Simulation summary

Within HISS, B on Si's site in alpha-quartz SiO2 (space group P3221) (net spin 2 μB at charge +1 and 1 μB at charge 0, in a metastable form at charge 0) (remark: the same atoms are lower as another defect) is found to have a ΔQ (+1/0) of 3.98 amu^½ Å and a maximum ionic displacement between the +1 and 0 charge states of 0.50 Å.
Within detailed balance with unit sticking on RPBE//rev-vdW-DF2, CH3NH2 adsorbed on the Ir(111) surface (remark: the same calculation in rev-vdW-DF2 missed its lab check on binding energies) is found to have a log10 of the desorption rate constant in s⁻¹ at 200 °C of 10.0, a log10 of the desorption rate constant in s⁻¹ at 300 °C of 11.2 and a log10 of the desorption rate constant in s⁻¹ at 400 °C of 11.9.
Cu on Pd's site in amorphous Pd80Si20 (mean over sites) was studied in r2SCAN (remark: a learned potential made the glass), where its q_Bader(Cu) equals 0.21 e, its V_B(Cu) equals 11.6 Å3, its μ(Cu) equals 0.0 μB and its minimum interatomic distance to Cu equals 2.43 Å.
Within harmonic transition-state theory on rev-vdW-DF2, *RuCl4 + *AlH3 → *AlH3Cl + *RuCl3 on Al-terminated RuAl(100) (remark: this method missed its lab check on barriers; a bond is so stretched that an adsorbate may be little more than its pieces) is found to have a log10 of the reverse rate constant in s⁻¹ at 300 °C, per site at unit coverages of 1.3.
Within CCSD(T)//ωB97X-D3(BJ), the gas-phase dissociative ionization e⁻ + ZrF(NH2) → ZrF⁺ + NH2 + 2 e⁻ (remark: not checked against measurements; a ground state's spin is unsure) is found to have a thermochemical reaction threshold ΔE(0 K) of 11.04 eV.
the gas-phase protolysis Ir(EtCp)(chd) + CH3OH → Ir(CH3O)(chd) + EtCpH (EtCpH: 1-ethylcyclopentadiene, chd: 1,3-cyclohexadiene) was studied in transition-state theory with Eckart tunneling on r2SCAN-D4//ωB97X-D3(BJ) (remark: the same calculation in ωB97M-V missed its lab check on rates; part of the path wasn't followed, so the barrier may be higher), where its log10 rate constant (cm3 molecule-1 s-1, 100 °C, high-P limit) equals -29.8, its log10 rate constant (cm3 molecule-1 s-1, 200 °C, high-P limit) equals -26.6, its log10 rate constant (cm3 molecule-1 s-1, 300 °C, high-P limit) equals -24.4 and its log10 rate constant (cm3 molecule-1 s-1, 400 °C, high-P limit) equals -22.9.
Within HSE06 + Boltzmann transport with a constant mean free path, Zr3Al4C6 (space group R-3m, No. 166) (r2SCAN-optimized geometry) (remark: the same calculation in r2SCAN missed its lab check; may not be converged; so anisotropic that a polycrystal's value can lie far from the mean) is found to have an apparent carrier density 1/(e·abs(⟨R_H⟩)) at 295 K of 0.570 ×10²² cm⁻³ and a Hall mobility μ_H at 295 K per nanometer of mean free path of 2.60 cm² V⁻¹ s⁻¹.
The (0001) face of TaN (space group P-6m2, No. 187) (WC-type structure, 17.3 Å slab, with a stepped cut in a cell of 2.94 × 5.09 Å, for the Ta atom 1.13 Å below the outermost atom) was studied in r2SCAN (remark: r2SCAN probably overstates the clean faces' magnetism), where its net Bader charge equals 1.37 e and its shortest tantalum-nitrogen distance equals 1.94 Å.
Within r2SCAN, a Zn atom (neighbours O at 1.96, 1.97, 2.01 and 2.16 Å; nearest metal Zn at 2.86 Å; 5.07 Å from the defect) at an O vacancy holding two H (charge +1; as one H on metal and a hydroxyl; the missing O was bonded to 3 Ga; nearest metals Ga at 1.8 Å, Ga at 1.9 Å, Ga at 2.3 Å, Zn at 2.8 Å and Ga at 3.0 Å) in a-GaZnO (Ga:Zn = 5:1) (remark: not checked against measurements; a learned potential made the glass; the isotropic part lacks core polarization; this form is never the stable one in HSE06) is found to have an A_iso(⁶⁷Zn) of 19.9 MHz, a principal ⁶⁷Zn hyperfine coupling constant of smallest magnitude of 19.3 MHz, a ⁶⁷Zn hyperfine tensor eigenvalue of second-largest magnitude of 19.5 MHz and a largest-magnitude principal value of the ⁶⁷Zn hyperfine tensor of 21.0 MHz.
Li2RhAl (space group F-43m, No. 216) (r2SCAN-optimized geometry) was studied in PBEsol + Boltzmann transport with a constant mean free path (remark: the same calculation in r2SCAN missed its lab check; the mean Hall coefficient's sign depends on the scattering that is assumed), where its low-field ordinary Hall constant at 295 K (positive if hole-like) equals -0.244 ×10⁻¹⁰ m³/C.
iodine-assisted abstraction NH3* + I* → NH2* + HI* on Ni-terminated δ-Ni2Si(100) (axes b < a < c) was studied in r2SCAN+rVV10//rev-vdW-DF2 (remark: the same calculation in rev-vdW-DF2 missed its lab check), where its activation energy E_a (reference: reactants adsorbed separately) equals 2.05 eV.
Within r2SCAN on HSE06 geometries, the V_Mg defect in MgO (charge +2, spin 2, about D4h symmetry, nucleus: Mg with 6 O at 2.00 to 2.25 Å, 2.25 Å from the atom with the most spin, mean of 4 alike) (remark: HSE06, which gave the structure, may spread the hole too far) is found to have a ²⁵Mg NQCC of 3.85 MHz and a spin density integrated over the atom's Voronoi cell of 0.004 electrons.
Within LAK with a full core hole on r2SCAN geometries, an O atom (neighbours Zn at 2.00 Å (which has 4 O), In at 2.04 Å (4 O), Zn at 2.05 Å (4 O)) in amorphous mixed oxide of indium, gallium and zinc in the atomic proportions 5:1:6 (defect-free, melt-quenched sample 4, broadened by 1 eV, energy scale aligned to the experimental peak of ZnO) (remark: such values missed their lab check; a learned potential made the glass) is found to have an O K-edge XANES onset energy at σ = 0.25 Mb of 530.43 eV, an O K-edge XAS centroid (528–548 eV) of 538.21 eV, an O K-edge XANES peak energy (peak 1 of 2) of 533.8 eV and an energy of the 2nd of 2 maxima in the oxygen K-edge X-ray absorption spectrum of 544.9 eV.
The reaction SiH3(NiPr2) → SiH2(NiPr2)* + H* (SiH3(NiPr2) = (diisopropylamino)silane) at a full inhibitor layer of (dimethylamino)trimethylsilane (bound by SiMe3(NMe2) → SiC5H14N* + ½ H2; 2.0 per nm²), less one molecule per cell, on bare Mo(110) (1.54 nm² cell, gas at 10 Pa) was studied in transition-state theory on optB88-vdW//r2SCAN+rVV10 (remark: not checked against measurements; an upper limit; with estimated vibrations), where its decadic logarithm of the reaction probability per incident molecule at 250 °C equals 0.0.
Within RPBE//r2SCAN+rVV10, hexamethyldisilazane adsorbed on bare Cu(111) slab (supercell area of 0.88 nm²) (remark: not checked against measurements; crowded by its periodic images) is found to have an adsorption energy of the intact molecule, negative when bound of 0.57 eV.
Within RPBE on rescaled r2SCAN geometries, the V_Ti–N complex in TiSi2 (space group Fddd, No. 70) (remark: not checked against measurements) is found to have a log10 of the vacancy concentration per host atom required to trap 50% of the N at 100 °C of -9.6, a log10 of the vacancy concentration per host atom required to trap 50% of the N at 400 °C of -5.6 and a log10 of the vacancy concentration per host atom required to trap 50% of the N at 800 °C of -3.8.
an intermediate of the gas-phase ligand exchange In(CH3)3 + AlH3 → InH(CH3)2 + AlH2(CH3) (singlet, with both the old and the new bonds) was studied in ωB97X-D3(BJ), where its Al–C distance (bond formed in the reaction) equals 2.07 Å and its MBO of the Al–C bond that forms in the reaction equals 0.77.
Within rev-vdW-DF2, PF3 overlayer on NiSi(111) with both Ni and Si exposed (A = 1.16 nm²) is found to have a WF at 3.5 per nm² of 5.28 eV, an average Bader charge per adsorbate at a coverage of 3.5 nm⁻² of -0.09 e, a WF at 4.3 per nm² of 5.11 eV, an average Bader charge per adsorbate at a coverage of 4.3 nm⁻² of -0.11 e, a WF at 5.2 per nm² of 4.66 eV and an average Bader charge per adsorbate at a coverage of 5.2 nm⁻² of -0.10 e.
The V_Si defect in IrSi (space group Pnma, No. 62) was studied in RPBE + transition-state theory with r2SCAN vibrations (remark: the same calculation in r2SCAN missed its lab check on diffusion in compounds; the perfect crystal would probably distort at 0 K; the crystal distorts easily, so it may depend on the cell), where its log10 D_d ∥ b (defect diffusivity in cm²/s, T = 300 °C) equals -12.0.
The N_O–H_i complex in bixbyite In2O3 (space group Ia-3, No. 206) (charge +1, spin 1/2, about C1 symmetry, nucleus: In with 5 O at 2.14 to 2.32 Å and 1 N at 2.15 Å, 2.15 Å from the atom with the most spin) was studied in r2SCAN on HSE06 geometries (remark: this charge is never the stable one), where its spin density integrated over the atom's Voronoi cell equals -0.006 electrons.
Within CCSD(T)//ωB97X-D3(BJ), the protonolysis reaction IrF6(g) + HCOOH(g) → Ir(HCOO)F5(g) + HF(g) (remark: the same calculation in ωB97M-V missed its lab check on transition metals' reaction enthalpies; strong spin-orbit coupling is left out) is found to have a Δ_rH(298 K) of 48.3 kJ mol⁻¹.
Within HISS + transition-state theory with r2SCAN prefactors, interstitial H in amorphous In-Ga-O with an In/Ga atomic ratio of 1/5 (sample #3, 180 atoms) (remark: a learned potential made the glass; the activation energy is too high, to judge by measurements; the highest saddle's energy is only estimated) is found to have a log10 of the defect diffusivity in cm²/s, charge +1, 100 °C of -24.5, a log10 of the defect diffusivity in cm²/s, charge +1, 200 °C of -19.4, a log10 of the defect diffusivity in cm²/s, charge +1, 300 °C of -16.0 and a log10 of the defect diffusivity in cm²/s, charge +1, 400 °C of -13.7.
The reaction O-H* + O-Hf(NEtMe)3* → (O)2Hf(NEtMe)2* + HNEtMe (later ligand exchange; following O-H* + Hf(NEtMe)4 → O-Hf(NEtMe)3* + HNEtMe; the grafted Hf is bonded to two O and one OH of the surface) on monoclinic ZrO2(001) with a bridging hydroxyl coverage of 7.5 OH/nm² (surface supercell of 1.07 nm²) was studied in transition-state theory on r2SCAN+rVV10 (remark: this method missed its lab check on barriers), where its log10 k (k in s⁻¹) at 100 °C equals 8.3, its log10 k (k in s⁻¹) at 200 °C equals 9.3, its log10 k (k in s⁻¹) at 300 °C equals 9.9 and its log10 k (k in s⁻¹) at 400 °C equals 10.3.
the aqueous cleavage of the Sn-O bond of Sn(OH)3-OSn(OH)3 (a cluster model of SnO2) by oxalic acid (3 further explicit waters, etchant at 1 mol/L, a path on which the metal first binds the new group) was studied in r2SCAN-D4/SMD//B3LYP-D4 (remark: this method missed its lab check; no saddle was found, so a constrained structure stands in for it; includes the metal's uptake of water; the metal may hold too few waters; forms with a further bridge, which can be much lower, were left out), where its G(TS4) − G(separated reactants) for Sn-O cleavage at 25 °C equals -108.3 kJ mol⁻¹.
A free-standing [0001] NW (diameter 1.05 nm) of Co (space group P6_3/mmc, No. 194) (33 atoms in one repeat length) was studied in PBEsol, where its N_broken/N_bulk for bonds no longer than 2.92 Å in the ideal cut equals 22 % and its share of atoms with fewer nearest neighbours than in the bulk (ideal cut) equals 70 %.
Within r2SCAN+rVV10, the reaction O-H* + HfCp(NMe2)3 → O-Hf(C5H5)(NMe2)2* + HNMe2 (HfCp(NMe2)3 = (cyclopentadienyl)tris(dimethylamido)hafnium) at a full inhibitor layer of butanethiol (bound by BuSH + OH* → C4H9S* + H2O; 3.3 per nm²), less one molecule per cell, on a-HfO2 slab with 6.7 surface OH per nm² (supercell area of 1.19 nm²) (remark: not checked against measurements; one patch of a glass that a learned potential made) is found to have a reaction energy before product desorption, relative to the separated reactants of -1.15 eV.
The reaction [C4H12NSi]* + Mo(CO)6 → [C4H12NSi]Mo(CO)5* + CO at a full inhibitor layer of bis(dimethylamino)dimethylsilane (bound by SiMe2(NMe2)2 + H* → SiC4H12N* + C2H7N; 1.8 per nm²), less one molecule per cell, on a-Al2O3 slab with 7.2 surface OH per nm² (at a gas pressure of 10 Pa, in a 1.11 nm² simulation cell) was studied in transition-state theory on optB88-vdW//r2SCAN+rVV10 (remark: not checked against measurements; one patch of a glass that a learned potential made; the slab has a lower form; with estimated vibrations), where its log10 of the net rate per site in s⁻¹ at 150 °C, ignoring competing reactions equals -9.2, its log10 of the net rate per site in s⁻¹ at 250 °C, ignoring competing reactions equals -7.5 and its log10 of the net rate per site in s⁻¹ at 350 °C, ignoring competing reactions equals -6.4.
Within HSE06 on r2SCAN+rVV10 geometries, wurtzite-structure ZnO ((0001) epitaxial film, -3% biaxial strain, polarization reversal of 48 formula units along the lowest path found without constraints) (remark: not checked against measurements) is found to have a polarization switching barrier of 71.0 meV per formula unit.
The Mg_Ga defect in GaN (charge -1, atom: Ga with 4 N at 1.91 to 1.96 Å, 3.2 Å from the defect) was studied in HSE06 ΔSCF on r2SCAN geometries (remark: such values missed their lab check, which had only other elements), where its Ga 2p core-level shift relative to the perfect crystal equals -0.49 eV.
oxygen interstitial (O_i) in a-In-Ga-Zn-O with In:Ga:Zn = 2:3:1 (at a site where it rests at charge 0 as a peroxide ion, with O bonded to Ga at 1.95 Å, In at 2.11 Å, and O bonded to Ga at 2.09 Å, In at 2.17 Å, In at 2.27 Å) was studied in HSE06 (relaxed in HSE06) (remark: a learned potential made the glass; not checked against measurements, and a related check on crystals missed; one site in one model; a lower form of another sort isn't counted), where its effective correlation energy U_eff equals -1.22 eV.
Within rev-vdW-DF2, Ta(CH3O)4 on the Si-terminated (10-12) surface of TaSi2 is found to have a sum of net atomic Bader charges over the adsorbate of -0.22 e, a ΔΦ_ads at an area of 1.53 nm² per adsorbate of -1.07 eV and an ω_max of the adsorbate (harmonic) of 3024 1/cm.
the gas-phase dissociative electron attachment e⁻ + Hnacnac → CH3NC(CH3)CHCCH3 + NHMe⁻ (parent molecule: N,N'-dimethyl-2,4-pentanediimine (enamine)) was studied in B2GP-PLYP-D3(BJ)//ωB97X-D3(BJ) (remark: not checked against measurements), where its thermochemical reaction threshold ΔE(0 K) equals 4.08 eV.